Compound; Space group; Functional; Remark; Formation enthalpy [eV atom⁻¹]
Mg4Bi; P-3m1; BEEF-vdW; -; 0.03
RuW; Pmma; HSE; doubtful: it includes the strain energy of another functional's geometry; 0.10
IrLiTe2; P63/mmc; GGA-PBEsol; doubtful: two programs disagree under PBEsol; -0.35
Pt4NbV3; I4/mmm; AM05; doubtful: it includes the strain energy of another functional's geometry; -0.57